Simulation summary

TaGaOBr3Cl (P1, triclinic); r2SCAN+rVV10 (remark: doubtful: it includes the strain energy of another functional's geometry); TaGaOCl4–TaGaOBr4 mixing energy (C2 endmembers as reference) 0.712 meV atom⁻¹